Q: What does PBEsol+SOC give for rhombohedral Co$_{3}$Ag$_{3}$O$_{4}$ (cobalt silver oxide) in R$\bar{3}$m, No. 166 (remark: not the ground state)?
A: The net spin moment is 0.76 μ_B/atom.

Q: What does GW (G0W0@HSE06) give for Cs2SeSO5 in P1?
A: The calculated band gap is 7.10 eV.